amorphous InGaZnO4, O atom (neighbours Zn at 2.09 Å (which has 4 O), In at 2.10 Å (4 O), In at 2.29 Å (6 O), In at 2.34 Å (6 O); H at 2.17 Å; 2.17 Å from the defect) at interstitial H (charge 0; as H on metal; nearest metals Zn at 1.7 Å, In at 2.1 Å, In at 2.7 Å, In at 3.1 Å and Ga at 3.3 Å) by HSE06 on r2SCAN geometries (remark: a learned potential made the glass; the structure isn't a minimum in HSE06; this form is never the stable one in HSE06) -> local s spin magnetization inside the PAW sphere 0.008 electrons, p-electron spin moment of the atom within its PAW sphere 0.180 electrons
In-Ga-Zn oxide (amorphous, 1:4:1 metal atomic ratio), O atom (neighbours Ga at 1.99 Å (which has 4 O), In at 2.10 Å (5 O), In at 2.19 Å (6 O), In at 2.23 Å (6 O); 2.78 Å from the defect) at an O vacancy (charge +1; the missing O was bonded to 2 Ga; nearest metals Ga at 1.9 Å, Ga at 2.4 Å, Zn at 2.7 Å, Ga at 2.9 Å and Zn at 3.0 Å) by LAK on r2SCAN geometries (remark: a learned potential made the glass; this form is never the stable one in HSE06) -> local s spin magnetization inside the PAW sphere 0.010 electrons, p-electron spin moment of the atom within its PAW sphere 0.057 electrons
gallium zinc oxide (amorphous, 5 Ga per 1 Zn), O atom (neighbours Ga at 1.84 Å (which has 4 O), Ga at 1.89 Å (5 O), Ga at 2.03 Å (5 O); H at 1.88 Å; 1.88 Å from the defect) at interstitial H (charge 0; as H on metal; nearest metals Ga at 2.0 Å, Ga at 2.4 Å, Ga at 2.9 Å, Ga at 3.0 Å and Ga at 3.0 Å) by HSE06 on r2SCAN geometries (remark: a learned potential made the glass; this form is never the stable one in HSE06) -> local s spin magnetization inside the PAW sphere 0.009 electrons, p-electron spin moment of the atom within its PAW sphere 0.107 electrons
In-Ga-Zn oxide (amorphous, 1:3:6 metal atomic ratio), Zn atom (neighbours O at 1.98, 1.98, 1.99 and 2.06 Å; nearest metal Zn at 2.86 Å; 1.88 Å from the defect) at an O vacancy (charge +1; the missing O was bonded to 2 Ga and 2 Zn; nearest metals Ga at 1.8 Å, Zn at 1.9 Å, Ga at 2.4 Å, Zn at 2.4 Å and Ga at 3.5 Å) by LAK on r2SCAN geometries (remark: a learned potential made the glass; this form is never the stable one in HSE06) -> local s spin magnetization inside the PAW sphere 0.000 electrons, p-electron spin moment of the atom within its PAW sphere 0.003 electrons, local d spin magnetization in the PAW sphere 0.010 electrons